Computed values

Au(111) with a terrace F coverage of 7.7 nm⁻², etch step *AuF + *F → AuF2(g) (the Au is an adatom, and takes F from the terrace), 1.16 nm^2 surface supercell by rev-vdW-DF2//r2SCAN+rVV10 (remark: not checked against measurements; its electronic state is in doubt; the open-shell product is less sure) => E_des(product) 1.71 eV, desorption energy of the gaseous product from its lowest adsorbed form found 1.79 eV
OH-terminated 4H-SiC(0001) (one OH per surface Si atom), etch step (*C)3Si(OH) + HF(g) + H2O(g) → (*C)2SiF(OH) + *CH + H2O(g) (HF breaking the Si-C back bond, with H2O as the proton's relay), supercell cross-section 0.98 nm² by HSE06-D3(BJ)//r2SCAN+rVV10 (remark: not checked against measurements; a better way to the gas may need less; on the hexagonally stacked one of this polytype's two terraces) => E_des of the gaseous product 0.41 eV